Relaxed structures from a DFT study of Ge on As's site at the As core of the 90° Shockley partial in GaAs (F-43m)

They can include metastable forms and reference structures, such as a clean host or a free molecule. Learned potentials proposed many of the starting structures, and made any amorphous part.

The defect in the dipole's cell (As287Ga288Ge, net moment 1 μB), relaxed in r2SCAN:
576
Lattice="19.6274 -19.6999 0.0151 21.968 19.6999 -0.0305 0 0 16.0337" pbc="T T T"
Ga 22.718 -15.993 0.009
As 15.675 -13.536 0.009
As 22.62 -13.538 0.006
Ga 17.994 -12.712 0.01
As 10.981 -10.252 0.02
As 17.967 -10.251 0.007
Ga 20.286 -9.434 0.005
As 20.324 -6.975 0.006
As 27.201 -6.994 0.001
Ga 22.642 -6.152 0.003
Ga 29.504 -6.197 0.021
Ga 8.598 -6.12 0.016
Ga 15.703 -6.141 0.001
As 29.58 -3.753 0.016
As 36.22 -3.788 -0.011
As 8.506 -3.66 0.017
As 15.829 -3.684 -0.003
As 22.764 -3.692 0.001
Ga 3.81 -2.868 0.012
Ga 18.19 -2.869 0.002
Ga 25.087 -2.863 -0.006
As 18.529 -0.424 0.001
Ga 1.108 0.418 0.014
As 35.432 2.811 0.001
As 21.144 2.872 -0.004
As 14.356 3.001 -0.007
Ga 23.478 3.707 -0.006
Ga 37.738 3.702 -0.015
Ga 16.643 3.752 -0.001
As 30.6 6.112 0.028
As 16.711 6.186 0.006
As 23.585 6.163 -0.003
Ga 19.006 6.993 -0.002
Ga 25.917 6.975 0.001
Ga 32.938 6.957 -0.001
As 12.134 9.412 -0.011
As 19.024 9.438 0.002
As 25.949 9.438 -0.003
Ga 14.431 10.211 0.027
Ga 21.321 10.266 -0.006
Ga 28.274 10.261 0.009
As 21.281 12.72 -0.01
As 28.248 12.727 -0.007
Ga 16.683 13.474 -0.01
Ga 23.583 13.543 -0.014
As 23.474 15.999 -0.024
Ga 18.842 16.8 -0.023
As 3.457 -0.415 0.068
Ga 7.901 0.414 0.063
Ga 30.601 3.624 0.075
As 14.402 12.645 0.069
Ga 31.88 -2.957 0.204
Ga 13.893 0.619 0.258
Ge 32.419 -0.625 0.733
Ga 11.634 0.614 1.316
As 34.718 -0.61 1.754
Ga 12.177 -6.055 1.945
As 12.239 -3.57 1.857
Ga 24.33 0.424 1.932
As 10.968 2.933 1.899
Ga 8.702 7.014 1.948
As 16.976 -16.821 2.007
Ga 19.278 -15.987 2.012
As 19.166 -13.534 2.01
As 26.043 -13.503 1.989
Ga 14.465 -12.748 2.014
Ga 21.47 -12.713 2.008
As 14.465 -10.263 2.008
As 21.437 -10.259 2.007
As 28.306 -10.257 1.99
Ga 30.616 -9.503 2.003
Ga 9.817 -9.392 2.028
Ga 16.799 -9.435 2.014
Ga 23.739 -9.432 2.007
As 30.608 -7.08 2.009
As 16.84 -6.965 2.019
As 23.768 -6.981 2.006
As 9.829 -6.898 2.015
Ga 19.177 -6.153 2.012
Ga 26.074 -6.172 2
As 5.024 -3.67 2.024
As 19.305 -3.693 2.017
As 26.169 -3.718 1.998
Ga 35.103 -3.012 2.014
Ga 21.644 -2.859 2.002
Ga 28.475 -2.924 2.002
Ga 14.679 -2.816 1.981
As 28.783 -0.469 1.965
As 21.97 -0.411 1.984
Ga 17.494 0.42 2.027
Ga 39.27 0.424 1.967
As 4.235 2.874 1.998
As 17.717 2.873 2.004
As 24.64 2.872 1.987
Ga 34.134 3.562 2.005
Ga 20.024 3.701 2.003
Ga 27.018 3.666 1.995
Ga 6.488 3.759 1.961
Ga 13.213 3.823 1.973
As 27.091 6.138 1.999
As 34.099 6.07 1.993
As 13.27 6.239 2.003
As 20.13 6.155 2.003
Ga 29.439 6.946 2.039
Ga 15.577 6.986 2.011
Ga 22.439 6.987 2.002
As 15.582 9.419 2.026
As 22.473 9.445 2
As 29.462 9.435 2.013
Ga 17.871 10.244 2.007
Ga 24.788 10.27 2
As 17.83 12.689 2.005
As 24.761 12.732 1.994
Ga 20.114 13.526 1.995
Ga 27.079 13.567 1.999
As 20.003 15.978 1.982
Ga 22.282 16.815 1.978
As 21.966 19.273 1.98
Ga 32.894 -6.292 2.121
Ga 7.344 -2.799 2.061
As 15.196 -0.401 2.063
Ga 4.642 0.428 2.06
As 31.695 2.775 2.135
As 32.853 -3.874 2.226
As 7.029 -0.344 2.2
Ga 31.063 0.362 2.439
As 11.757 -0.364 3.651
Ga 35.696 0.392 3.838
Ga 11.18 -2.758 3.915
As 38.088 -0.429 3.922
Ga 27.636 0.402 3.909
Ga 9.857 3.808 3.929
As 9.846 6.236 3.945
As 20.436 -16.823 4.015
Ga 22.724 -15.99 4.017
As 15.673 -13.546 4.012
As 22.615 -13.541 4.013
Ga 17.994 -12.72 4.013
Ga 24.906 -12.718 4.007
As 10.981 -10.262 4.025
As 17.969 -10.26 4.012
As 24.864 -10.273 4.008
Ga 27.16 -9.475 3.998
Ga 13.303 -9.39 4.004
Ga 20.287 -9.441 4.011
As 20.326 -6.983 4.011
As 27.159 -7.043 4.005
As 13.324 -6.899 3.984
Ga 29.469 -6.326 4.009
Ga 22.64 -6.154 4.007
Ga 15.68 -6.112 4.02
Ga 8.672 -6.009 4.026
As 29.459 -3.913 3.997
As 36.238 -3.772 4.029
As 22.759 -3.699 4.004
As 15.777 -3.644 4.03
As 8.697 -3.499 4.029
Ga 3.785 -2.88 4.017
Ga 18.16 -2.851 4.017
Ga 25.076 -2.877 3.998
As 3.449 -0.423 4.016
As 25.336 -0.424 3.979
Ga 1.126 0.423 3.993
Ga 20.87 0.422 4.019
As 28.15 2.828 4.025
As 35.413 2.844 3.986
As 14.288 2.877 3.961
As 21.155 2.872 4.003
As 7.573 2.996 3.988
Ga 16.586 3.69 4.003
Ga 23.491 3.702 3.994
Ga 37.743 3.693 3.973
As 16.683 6.141 4.013
As 23.598 6.164 4
Ga 32.94 6.942 4.004
Ga 12.138 7.021 4.005
Ga 18.984 6.964 4.006
Ga 25.93 6.986 4
As 12.13 9.445 4.011
As 19.012 9.415 4.006
As 25.971 9.457 4
Ga 14.441 10.194 4.041
Ga 21.31 10.252 4.004
Ga 28.301 10.3 4.009
As 21.272 12.707 3.999
As 28.306 12.786 3.998
Ga 16.689 13.483 4.02
Ga 23.573 13.532 3.995
As 23.456 15.987 3.985
Ga 18.849 16.819 3.981
As 18.515 -0.407 4.07
Ga 14.058 0.41 4.053
Ga 30.573 3.617 4.123
As 30.594 6.106 4.074
As 14.425 12.618 4.08
Ga 31.673 -3.038 4.226
Ga 8.061 0.61 4.274
As 31.135 -0.635 4.768
Ga 10.315 0.607 5.338
As 28.838 -0.623 5.772
As 34.783 -0.479 5.911
Ga 39.256 0.418 5.924
As 10.943 2.927 5.91
As 16.957 -16.826 6.012
Ga 19.266 -15.995 6.018
As 19.158 -13.54 6.02
As 26.043 -13.501 6.024
Ga 14.505 -12.706 6.016
Ga 21.464 -12.721 6.019
As 21.43 -10.266 6.018
As 28.309 -10.257 6.003
As 14.483 -10.236 6.005
Ga 30.611 -9.478 6.03
Ga 9.818 -9.397 6.029
Ga 16.814 -9.425 6.014
Ga 23.731 -9.442 6.011
As 30.605 -7.051 6.037
As 16.853 -6.964 6.01
As 23.755 -6.994 6.014
As 9.828 -6.904 6.027
Ga 19.186 -6.153 6.013
Ga 26.06 -6.203 6.011
Ga 12.174 -6.057 6.007
As 26.126 -3.758 6.013
As 5.001 -3.698 6.013
As 19.314 -3.697 6.01
As 12.228 -3.567 6.004
Ga 28.426 -3.028 5.985
Ga 21.651 -2.865 6.01
Ga 35.078 -2.942 6.012
Ga 7.31 -2.821 6.013
As 21.976 -0.417 6.019
Ga 4.477 0.426 6.046
Ga 24.297 0.437 6.001
As 4.232 2.883 6.009
As 17.698 2.866 6.011
As 24.62 2.882 6.009
Ga 13.234 3.722 5.972
Ga 20.017 3.689 6.005
Ga 26.98 3.697 6
Ga 34.237 3.68 6.027
Ga 6.496 3.762 6.018
As 20.125 6.148 6.009
As 34.153 6.147 6.007
As 13.258 6.167 5.993
As 27.078 6.16 6.014
Ga 8.707 7.007 5.966
Ga 15.558 6.961 6.02
Ga 22.438 6.976 6.004
Ga 29.422 6.976 6.048
As 15.577 9.399 6.041
As 22.471 9.435 6.006
As 29.456 9.454 6.022
Ga 17.871 10.222 6.013
Ga 24.786 10.257 6.004
As 17.841 12.665 6.01
As 24.753 12.717 5.998
Ga 20.118 13.529 6.002
Ga 27.068 13.546 5.995
As 20.008 15.986 5.988
Ga 22.289 16.824 5.989
As 21.983 19.285 5.966
Ga 32.902 -6.285 6.09
Ga 14.64 -2.787 6.057
As 6.766 -0.405 6.096
Ga 17.329 0.423 6.07
As 31.909 2.819 6.143
As 32.865 -3.853 6.166
As 14.932 -0.336 6.196
Ga 32.548 0.429 6.448
As 10.194 -0.392 7.655
Ga 10.822 -2.784 7.915
As 25.499 -0.42 7.942
Ga 27.896 0.414 7.899
Ga 35.928 0.384 7.872
Ga 9.871 3.777 7.929
As 20.431 -16.824 8.024
Ga 22.72 -15.991 8.026
As 15.677 -13.533 8.025
As 22.622 -13.536 8.023
Ga 17.997 -12.71 8.027
Ga 24.903 -12.676 8.017
As 10.98 -10.255 8.036
As 17.968 -10.25 8.024
As 24.879 -10.234 8.017
Ga 13.312 -9.419 8.014
Ga 20.287 -9.433 8.022
Ga 27.183 -9.434 8.007
As 20.323 -6.975 8.023
As 27.203 -6.988 8.017
As 13.353 -6.943 7.991
Ga 22.642 -6.152 8.02
Ga 29.509 -6.197 8.036
Ga 8.598 -6.12 8.032
Ga 15.702 -6.142 8.018
As 36.227 -3.794 8.002
As 8.506 -3.66 8.033
As 15.828 -3.685 8.014
As 22.763 -3.692 8.019
As 29.565 -3.741 8.03
Ga 3.812 -2.867 8.029
Ga 18.189 -2.87 8.019
Ga 25.084 -2.863 8.011
As 18.527 -0.425 8.02
As 38.23 -0.438 7.961
Ga 1.113 0.42 8.031
Ga 20.85 0.424 8.005
As 35.444 2.822 8.016
As 7.626 2.887 7.999
As 21.142 2.872 8.014
As 28.186 2.855 7.982
As 14.356 3 8.01
Ga 23.476 3.708 8.011
Ga 37.753 3.707 8.001
Ga 16.644 3.75 8.015
As 30.601 6.104 8.044
As 9.84 6.208 7.964
As 16.712 6.183 8.023
As 23.583 6.163 8.014
Ga 12.139 6.984 7.995
Ga 19.007 6.991 8.015
Ga 25.914 6.976 8.018
Ga 32.939 6.953 8.013
As 12.134 9.413 8.005
As 19.025 9.436 8.02
As 25.948 9.439 8.014
Ga 14.431 10.208 8.043
Ga 21.323 10.264 8.01
Ga 28.273 10.264 8.025
As 21.283 12.719 8.007
As 28.247 12.73 8.009
Ga 16.689 13.466 8.006
Ga 23.585 13.543 8.004
As 23.476 15.999 7.994
Ga 18.848 16.797 7.994
As 3.46 -0.414 8.086
Ga 7.902 0.414 8.08
Ga 30.593 3.614 8.095
As 14.404 12.646 8.084
Ga 31.879 -3.015 8.23
Ga 13.893 0.618 8.274
As 32.435 -0.624 8.74
Ga 11.634 0.614 9.333
As 34.729 -0.617 9.757
As 12.238 -3.57 9.873
As 10.968 2.933 9.915
As 16.981 -16.817 10.025
Ga 19.283 -15.984 10.03
As 19.168 -13.532 10.027
As 26.044 -13.502 10.006
Ga 14.468 -12.748 10.031
Ga 21.472 -12.712 10.025
As 14.465 -10.263 10.025
As 21.439 -10.258 10.023
As 28.307 -10.256 10.007
Ga 30.617 -9.504 10.02
Ga 9.817 -9.393 10.044
Ga 16.799 -9.435 10.031
Ga 23.741 -9.431 10.024
As 30.607 -7.078 10.026
As 16.84 -6.965 10.036
As 23.77 -6.98 10.023
As 9.829 -6.899 10.032
Ga 19.177 -6.153 10.029
Ga 26.076 -6.172 10.019
Ga 12.177 -6.056 9.961
As 5.025 -3.67 10.041
As 19.305 -3.692 10.035
As 26.169 -3.716 10.016
Ga 35.106 -3.037 10.024
Ga 21.644 -2.859 10.02
Ga 28.475 -2.931 10.033
Ga 14.679 -2.816 9.998
As 28.791 -0.475 9.966
As 21.969 -0.41 10.003
Ga 17.492 0.42 10.046
Ga 24.327 0.426 9.953
Ga 39.275 0.429 9.983
As 4.236 2.875 10.015
As 17.716 2.873 10.022
As 24.638 2.873 10.004
Ga 34.153 3.566 10.023
Ga 20.023 3.701 10.021
Ga 27.014 3.668 10.015
Ga 6.489 3.76 9.978
Ga 13.213 3.823 9.99
As 27.089 6.139 10.016
As 34.1 6.07 10.01
As 13.27 6.239 10.02
As 20.129 6.155 10.02
Ga 8.702 7.015 9.965
Ga 15.577 6.984 10.026
Ga 22.439 6.988 10.019
As 15.583 9.417 10.041
As 22.474 9.445 10.018
As 29.462 9.436 10.027
Ga 17.873 10.242 10.024
Ga 24.788 10.271 10.017
As 17.833 12.688 10.023
As 24.762 12.732 10.012
Ga 20.117 13.524 10.012
Ga 27.079 13.568 10.017
As 20.006 15.977 9.999
Ga 22.285 16.815 9.995
As 21.968 19.273 9.995
Ga 32.893 -6.298 10.133
Ga 7.345 -2.799 10.078
As 15.195 -0.402 10.08
Ga 4.645 0.429 10.077
As 31.706 2.77 10.149
Ga 29.437 6.948 10.052
As 7.031 -0.344 10.217
As 32.853 -3.869 10.258
Ga 31.039 0.387 10.481
As 11.756 -0.364 11.668
Ga 11.18 -2.758 11.932
As 38.085 -0.431 11.926
Ga 27.655 0.401 11.928
Ga 35.694 0.404 11.909
Ga 9.857 3.808 11.946
As 20.437 -16.823 12.033
Ga 22.725 -15.989 12.035
As 15.674 -13.544 12.031
As 22.616 -13.541 12.03
Ga 17.995 -12.719 12.03
Ga 24.906 -12.717 12.025
As 10.982 -10.262 12.041
As 17.97 -10.259 12.029
As 24.865 -10.272 12.025
Ga 27.161 -9.473 12.016
Ga 13.304 -9.39 12.022
Ga 20.288 -9.44 12.028
As 20.328 -6.983 12.027
As 27.161 -7.041 12.024
As 13.324 -6.899 12
Ga 29.472 -6.327 12.031
Ga 22.642 -6.153 12.025
Ga 15.68 -6.112 12.037
Ga 8.673 -6.009 12.043
As 29.467 -3.913 12.022
As 22.762 -3.698 12.021
As 15.777 -3.644 12.047
As 8.697 -3.499 12.046
Ga 3.785 -2.88 12.034
Ga 18.16 -2.851 12.035
Ga 25.079 -2.875 12.018
As 3.451 -0.423 12.031
As 25.349 -0.422 11.992
Ga 1.129 0.424 12.008
Ga 20.869 0.423 12.037
As 28.153 2.829 12.04
As 14.288 2.877 11.977
As 21.155 2.873 12.02
As 35.414 2.851 12.011
As 7.573 2.996 12.005
Ga 16.585 3.69 12.02
Ga 23.49 3.703 12.013
Ga 37.747 3.695 11.992
As 16.683 6.142 12.03
As 9.846 6.236 11.962
As 23.598 6.165 12.017
Ga 32.941 6.943 12.024
Ga 12.138 7.021 12.021
Ga 18.984 6.965 12.023
Ga 25.93 6.986 12.018
As 12.129 9.444 12.027
As 19.012 9.416 12.024
As 25.971 9.457 12.017
Ga 21.31 10.252 12.021
Ga 28.301 10.3 12.025
As 21.273 12.707 12.016
As 28.306 12.786 12.014
Ga 16.688 13.485 12.035
Ga 23.573 13.532 12.012
As 23.457 15.987 12.002
Ga 18.849 16.817 11.996
As 36.235 -3.767 12.051
As 18.515 -0.407 12.088
Ga 14.057 0.41 12.07
Ga 30.576 3.624 12.144
As 30.593 6.108 12.081
Ga 14.442 10.193 12.052
As 14.425 12.617 12.092
Ga 31.678 -3.033 12.271
Ga 8.061 0.61 12.291
As 31.179 -0.622 12.798
Ga 10.315 0.607 13.356
As 28.864 -0.625 13.783
As 34.755 -0.479 13.94
Ga 39.254 0.418 13.941
As 10.943 2.927 13.927
As 16.955 -16.826 14.031
Ga 19.264 -15.996 14.035
As 19.157 -13.54 14.038
As 26.042 -13.502 14.042
Ga 14.504 -12.703 14.035
Ga 21.464 -12.722 14.036
As 21.43 -10.266 14.035
As 28.308 -10.259 14.02
As 14.484 -10.234 14.022
Ga 30.61 -9.48 14.048
Ga 9.818 -9.396 14.046
Ga 16.814 -9.424 14.032
Ga 23.731 -9.442 14.028
As 16.854 -6.963 14.027
As 23.756 -6.993 14.031
As 9.828 -6.903 14.044
Ga 19.187 -6.152 14.03
Ga 26.062 -6.201 14.03
Ga 12.174 -6.057 14.024
As 26.133 -3.755 14.03
As 5.001 -3.699 14.03
As 19.315 -3.696 14.026
As 12.228 -3.566 14.021
Ga 28.438 -3.031 14.017
Ga 21.653 -2.864 14.027
Ga 35.065 -2.936 14.034
Ga 7.31 -2.821 14.03
As 21.982 -0.417 14.034
Ga 24.306 0.436 14.016
As 4.231 2.882 14.026
As 17.698 2.867 14.029
As 24.622 2.882 14.025
Ga 13.234 3.722 13.989
Ga 20.017 3.69 14.022
Ga 26.984 3.695 14.02
Ga 6.496 3.761 14.035
As 20.125 6.148 14.026
As 13.258 6.167 14.01
As 27.08 6.158 14.029
As 34.154 6.152 14.026
Ga 8.707 7.006 13.983
Ga 15.557 6.963 14.036
Ga 22.438 6.977 14.021
As 22.471 9.435 14.023
As 29.456 9.453 14.037
Ga 17.869 10.225 14.029
Ga 24.786 10.257 14.021
As 17.838 12.669 14.028
As 24.753 12.717 14.015
Ga 20.115 13.53 14.018
Ga 27.068 13.545 14.012
As 20.006 15.986 14.005
Ga 22.286 16.824 14.004
As 21.982 19.285 13.976
As 30.604 -7.056 14.058
Ga 32.902 -6.292 14.104
Ga 14.64 -2.786 14.074
As 6.765 -0.406 14.112
Ga 4.476 0.426 14.063
Ga 17.329 0.424 14.087
As 31.897 2.836 14.144
Ga 34.225 3.685 14.052
Ga 29.423 6.975 14.063
As 15.575 9.402 14.056
As 32.863 -3.873 14.194
As 14.932 -0.336 14.213
Ga 32.521 0.454 14.556
As 10.193 -0.392 15.673
Ga 10.822 -2.784 15.932
Ga 27.91 0.412 15.922
Ga 35.921 0.362 15.909
Ga 9.871 3.777 15.946
As 20.429 -16.825 16.041
Ga 24.902 -12.678 16.034
As 24.876 -10.237 16.034
Ga 13.313 -9.417 16.031
Ga 27.18 -9.437 16.024
As 13.354 -6.942 16.008
As 25.507 -0.421 15.955
As 38.232 -0.437 15.972
Ga 20.853 0.424 16.019
As 7.626 2.886 16.016
As 28.192 2.856 15.998
As 9.84 6.208 15.981
Ga 12.139 6.985 16.012
